[PBEsol on r2SCAN geometries] rhodium silicide [Pnma, orthorhombic], germanium at the silicon position (GeSi) (remark: not checked against measurements): dissolution energy of Ge with elemental bulk Ge and Si as reference states = 0.67 eV
[optB86b-vdW on r2SCAN geometries] platinum dialuminide [Fm-3m, cubic], iridium at the aluminum position (IrAl), Δμi ≤ 0 and vacancy E_f ≥ 0 as the only bounds on the rich limits, no limits from other compounds (remark: not checked against measurements): solution energy of Ir under Pt-rich conditions, relative to bulk Ir = 0.44 eV, solution energy of Ir under Al-rich conditions, relative to bulk Ir = 1.77 eV